We ran strained cells' stresses (r2SCAN+rVV10) on HfCuTlSe₃ [Cmcm, no. 63] (temperature: 600, carriers: electrons, doping: 19) and found that its longitudinal modulus, as AMSET was given it is 83 GPa.
When Bi₂MgSr₂ [Cmc2₁, no. 36] (temperature: 600, bands: hse06, carriers: holes, doping: 19) is calculated with strained cells' stresses (r2SCAN+rVV10), the longitudinal modulus, as AMSET was given it is 56 GPa.
We ran strained cells' stresses (r2SCAN) on stannite Cu2CdSiTe4 [I-42m] (temperature: 600, bands: hse06, carriers: electrons, doping: 19) and found that its longitudinal modulus, as AMSET was given it is 85 GPa.
We ran strained cells' stresses (r2SCAN) on rutile SnO2 [P42/mnm] and found that its longitudinal modulus, as AMSET was given it is 335 GPa.
When ordered GaSb₀.₅P₀.₅ [I4̄2d, no. 122] (temperature: 600, carriers: electrons, doping: 19) is calculated with strained cells' stresses (r2SCAN+rVV10), the longitudinal modulus, as AMSET was given it is 131 GPa.
We ran strained cells' stresses (r2SCAN+rVV10) on CdGe₆Te₇ [R3, no. 146] (temperature: 600, carriers: holes, doping: 19) and found that its longitudinal modulus, as AMSET was given it is 60 GPa.
We ran strained cells' stresses (r2SCAN) on AgBaSb [P6₃/mmc, no. 194] (temperature: 900, bands: hse06, carriers: holes, doping: 19) and found that its longitudinal modulus, as AMSET was given it is 81 GPa.
When BiCsSb [C2/m, no. 12] (temperature: 600, bands: hse06, carriers: holes, doping: 19) is calculated with strained cells' stresses (r2SCAN+rVV10), the longitudinal modulus, as AMSET was given it is 26 GPa.
When PbSnTe2 [R-3m] is calculated with strained cells' stresses (r2SCAN+rVV10), the longitudinal modulus, as AMSET was given it is 85 GPa.
When Sn₂Ag₃Ge₃P₆ [I4̄3m, no. 217] (temperature: 600, bands: hse06, carriers: holes, doping: 19) is calculated with strained cells' stresses (r2SCAN+rVV10), the longitudinal modulus, as AMSET was given it is 125 GPa.
We ran strained cells' stresses (r2SCAN+rVV10) on ordered CdSb₀.₅As₀.₅ [P2₁2₁2₁, no. 19] (temperature: 600, bands: hse06, carriers: electrons, doping: 19) and found that its longitudinal modulus, as AMSET was given it is 86 GPa.
When AuZnCuSiTe₄ [I4̄, no. 82] (temperature: 600, bands: hse06, carriers: holes, doping: 19) is calculated with strained cells' stresses (r2SCAN), the longitudinal modulus, as AMSET was given it is 87 GPa.